Simulation summary

cadmium interstitial in hydrogenated silicon nitride glass (SiN:H), 20 at.% hydrogen, net charge 0, mean of the cells by HSE06 on r²SCAN geometries (remark: not checked against measurements; the glass is a bond-switching model; a lower path may be missing) -> barrier to migrate 10 Å from its lowest site 2.69 eV
interstitial Ga atom in borosilicate glass with a B:Si ratio of 4:15, net charge +1, mean of the cells by DFT (r2SCAN) (remark: not checked against measurements; the glass is a bond-switching model; a lower path may be missing) -> barrier to migrate 10 Å from its lowest site 0.64 eV
Sb interstitial in a-SiO2, net charge 0, mean of the cells by DD-PBE0 on r²SCAN geometries (remark: not checked against measurements; a learned potential made the glass) -> barrier to migrate 10 Å from its lowest site 1.73 eV
an extra Ru atom in amorphous GeSe2, charge 0, mean over cells by DD-PBE0 on r²SCAN geometries (remark: not checked against measurements; a learned potential made the glass; a saddle is unconfirmed; the guest binds to a flaw of the glass in some cells; an electronic state is unsure; a lower path may be missing) -> barrier to migrate 10 Å from its lowest site 3.34 eV
added Cu atom in a-SiBCN (8% H), net charge +1, mean of the cells by DD-PBE0 on r²SCAN geometries (remark: not checked against measurements; the glass is a bond-switching model; the guest binds to a flaw of the glass in some cells; may be too low, as a lower state was found) -> barrier to migrate 10 Å from its lowest site 1.69 eV
an extra Al atom in amorphous MgAl2O4, charge 0, mean over cells by r²SCAN+rVV10 on r²SCAN geometries (remark: not checked against measurements; a learned potential made the glass; charge or spin leaves the guest in some cells) -> barrier to migrate 10 Å from its lowest site 2.29 eV
Na interstitial in a-La2Si2O7, net charge +1, mean of the cells by DFT (r2SCAN) (remark: not checked against measurements; a learned potential made the glass) -> barrier to migrate 10 Å from its lowest site 1.89 eV
an extra Cs atom in organosilicate glass (SiCOH) with two methyl groups to three Si, charge +1, mean over cells by PBEsol on r²SCAN geometries (remark: not checked against measurements; the glass is a bond-switching model) -> barrier to migrate 10 Å from its lowest site 0.83 eV
an extra Al atom in silicon-rich hydrogenated amorphous silicon nitride (SiN:H) with 13% H, charge +1, mean over cells by PBEsol on r²SCAN geometries (remark: not checked against measurements; the glass is a bond-switching model) -> barrier to migrate 10 Å from its lowest site 2.84 eV
rhodium interstitial in hydrogenated silicon nitride glass (SiN:H), 20 at.% hydrogen, net charge 0, mean of the cells by PBEsol on r²SCAN geometries (remark: not checked against measurements; the glass is a bond-switching model; the guest binds to a flaw of the glass in some cells) -> barrier to migrate 10 Å from its lowest site 2.46 eV
Mo interstitial in a-Si4O5N2, net charge 0, mean of the cells by r²SCAN+rVV10 on r²SCAN geometries (remark: not checked against measurements; a learned potential made the glass; a lower path may be missing) -> barrier to migrate 10 Å from its lowest site 3.59 eV
Cs interstitial in a-InGaZnO4, net charge +1, mean of the cells by DFT (r2SCAN) (remark: not checked against measurements; a learned potential made the glass; a lower path may be missing) -> barrier to migrate 10 Å from its lowest site 3.84 eV